DFT results

transition-state theory on r2SCAN+rVV10 gives the reaction Si-N + H2O → Si-OH + H-N of one molecule with one Si-N bond in Si<sub>4</sub>O<sub>5</sub>N<sub>2</sub> glass (at one 1.73 Å bond picked as typical, with the attacked Si bonded to 2 O and 2 N, and the leaving N to 3 Si at angles of 107° and 129° to the bond) (remark: not checked against measurements; a learned potential made the glass; other bonds change too; may be several orders of magnitude too high; includes the molecule's move from another atom, where it may react more easily; the attacked bond doesn't fully break; no tunnelling or back reaction) a log10 of the rate constant in s⁻¹ (once the molecule is beside the bond, 25 °C) of -17.0.
HSE06 on r2SCAN+rVV10 geometries gives a free-standing (112) film of 4 cation layers cut from tetragonal (P42/nmc) HfO2 (indexed on a 3.6 × 3.6 × 5.2 Å cell, bare) (remark: not checked against measurements; the film left that phase as it relaxed, and what it became depends on the search) an excess energy per surface area (mean of both faces, relative to the crystal) of 1.351 J/m², an energy relative to the bulk monoclinic (P21/c) phase of 921.1 meV per cation and a magnitude of the difference between its faces' vacuum levels of 0.00 eV.
harmonic transition-state theory on optB88-vdW//rev-vdW-DF2 predicts that the elementary step cyclo[CH<sub>2</sub>CH<sub>2</sub>CH<sub>2</sub>CH<sub>2</sub>CHCH]* → cyclo[CH<sub>2</sub>CH<sub>2</sub>CH<sub>2</sub>CHCHCH]* + H* on the Ru(10-15) surface (remark: the same calculation in rev-vdW-DF2 missed its lab check on barriers) has a log10 of the forward rate constant in s⁻¹ (200 °C) of 12.9, a log10 of the forward rate constant in s⁻¹ (300 °C) of 12.9, a log10 of the forward rate constant in s⁻¹ (400 °C) of 13.0, a log10 of the backward rate constant in s⁻¹ (300 °C, per site at unit coverages) of 6.7 and a log10 of the reaction probability per collision from the gas (300 °C) of 0.0.
PBEsol gives Ti_2 on graphene (unreacted with the surface) (remark: the same calculation in r2SCAN+rVV10 missed its lab check) an energy of the heaped or upright form less the flat-lying form of 1.77 eV.
r2SCAN + a Boltzmann size-effect model gives θ-copper dialuminide ((001) top surface, current in that plane and perpendicular to [100], single crystal with fully diffuse surfaces) (remark: not checked against measurements; its bulk resistivity comes from a calculation that missed its lab check) a square-wire resistivity at 295 K (5 nm wide) of 25.8 μΩ cm, a square-wire resistivity at 295 K (10 nm wide) of 15.5 μΩ cm and a square-wire resistivity at 295 K (20 nm wide) of 10.3 μΩ cm.
HSE06 on r2SCAN geometries predicts that a Ga atom (bonded to 4 O and 1 H; to 4 O without the defect; 1.76 Å from the defect) at an O vacancy holding one H (charge -1; as H on metal; the missing O was bonded to 1 In, 1 Ga and 2 Zn; nearest metals Zn at 1.6 Å, In at 2.0 Å, In at 2.2 Å, Zn at 2.3 Å and Ga at 3.0 Å) in amorphous In-Ga-Zn oxide (In:Ga:Zn = 4:2:3) (remark: such values missed their lab check; a learned potential made the glass; it may ionize in a larger cell; metals trap two of the electrons, and in HSE06 such forms are almost never as stable as charge +1) has a quadrupole coupling C_Q of ⁷¹Ga of 10.0 MHz.
ωB97M-V//ωB97X-D3(BJ) predicts that the product complex (PC) for the ligand exchange AlCl3(g) + Al(CH3)3(g) → Al(CH3)Cl2(g) + Al(CH3)2Cl(g) (S = 0) (remark: not checked against measurements) has an enthalpy at 298 K relative to the separated reactants of -165.4 kJ/mol.
PBEsol ΔSCF on r2SCAN+rVV10 geometries predicts that a Hf atom (in C9H24HfN3; bonded to 3 N, and to Si of the surface) of the adsorbed product of the step Hf(NEtMe)4 → Hf(NEtMe)3* + NEtMe* on p(2×2) asymmetric-dimer reconstruction of clean Si(100) (coverage 0.85 per nm²) (remark: not checked against measurements; the product may have lower forms; less sure, as electrons probably drifted into a level that the hole pulls down; less sure for a transition metal in a compound) has a core-level Hf 4f7/2 binding-energy shift (relative to Hf bonded to 4 N in gaseous Hf(NEtMe)4) of 0.65 eV.